{"compound": "Cs2HfMo3O12 (cesium hafnium molybdenum oxide)", "space_group": "C2/c, #15", "method": "r2SCAN meta-GGA", "m_e*[001] [m₀]": 0.91, "electron mass parallel to the b-axis [m₀]": 5.4}
{"compound": "La2HTe2F", "space_group": "P-6m2", "method": "r2SCAN meta-GGA", "ab-plane effective electron mass [m₀]": 0.38, "m_e*[001] [m₀]": 0.52}
{"compound": "TlMnSn2Cl8 (thallium manganese tin chloride)", "space_group": "P-1, #2", "method": "r2SCAN+U+rVV10", "electron mass 3° off the [1−11] direction [m₀]": 0.78, "m_e* at 26° from b [m₀]": 1.9, "electron mass 14° off the [10−1] direction [m₀]": 38}
{"compound": "Cd3ZnO4 (cadmium zinc oxide)", "space_group": "Pmn21, #31", "method": "r2SCAN meta-GGA", "electron effective mass along the a axis [m₀]": 0.087, "electron mass parallel to the b-axis [m₀]": 0.088, "m_e*[001] [m₀]": 0.11}
{"compound": "Na3NdPm2Te6 (sodium neodymium promethium telluride)", "space_group": "C2/m, #12", "method": "r2SCAN+rVV10", "electron mass parallel to the b-axis [m₀]": 0.39, "electron effective mass along the a axis [m₀]": 0.40, "electron effective mass perpendicular to the ab plane [m₀]": 0.56}
{"compound": "NiCo(TeO3)2", "space_group": "C2", "method": "r2SCAN+U", "conduction-band effective mass 6° off the bc-plane normal [m₀]": 1.0, "electron mass parallel to the b-axis [m₀]": 1.1, "electron effective mass in a direction tilted 6 degrees from the c axis [m₀]": 1.1}
{"compound": "BrF", "space_group": "P212121", "method": "r2SCAN+rVV10", "electron mass parallel to the b-axis [m₀]": 2.7, "electron effective mass along the a axis [m₀]": 2.8, "m_e*[001] [m₀]": 10}
{"compound": "Rb2CaYbSb2 (rubidium calcium ytterbium antimonide)", "space_group": "P-4m2, #115", "method": "r2SCAN+rVV10", "ab-plane effective electron mass [m₀]": 0.96, "m_e*[001] [m₀]": 0.43}
{"compound": "CaCuScSe3", "space_group": "P21/m", "method": "r2SCAN meta-GGA", "electron mass parallel to the b-axis [m₀]": 0.35, "effective mass m_n* for electrons 2° away from the a axis [m₀]": 0.46, "electron effective mass at 2° from c* [m₀]": 11}
{"compound": "lithium hexachlorohafnate", "space_group": "P-31c, #163", "method": "r2SCAN+rVV10", "ab-plane effective electron mass [m₀]": 3.0, "m_e*[001] [m₀]": 30}
{"compound": "AgInSn2Br6 (silver indium tin bromide)", "space_group": "R3, #146", "method": "r2SCAN+rVV10", "ab-plane effective electron mass [m₀]": 0.78, "m_e*[001] [m₀]": 0.75}
{"compound": "CH8GaN", "space_group": "C2/c", "method": "r2SCAN+rVV10", "conduction-band effective mass 17° off the bc-plane normal [m₀]": 0.75, "electron mass parallel to the b-axis [m₀]": 1.1, "electron effective mass in a direction tilted 17 degrees from the c axis [m₀]": 1.2}